Calculated properties

gaseous TeH(OSiMe3) (name: hydrido(trimethylsiloxo)tellurium) was studied in binary-encounter-Bethe (BEB) theory on G0W0 levels//ωB97X-D3(BJ) (remark: not checked against measurements), where its electron-impact TICS at 10 eV equals 0.512 Å², its electron-impact TICS at 12 eV equals 1.42 Å², its electron-impact TICS at 15 eV equals 3.70 Å², its electron-impact TICS at 20 eV equals 8.50 Å², its electron-impact TICS at 30 eV equals 14.9 Å² and its electron-impact TICS at 50 eV equals 19.6 Å². Within binary-encounter-Bethe (BEB) theory on G0W0 levels//ωB97X-D3(BJ), gaseous BH2I (name: iodoborane) (remark: not checked against measurements) is found to have an electron-impact TICS at 10 eV of 0.00548 Å², an electron-impact TICS at 12 eV of 0.646 Å², an electron-impact TICS at 15 eV of 2.04 Å², an electron-impact TICS at 20 eV of 4.16 Å², an electron-impact TICS at 30 eV of 6.73 Å² and an electron-impact TICS at 50 eV of 8.18 Å².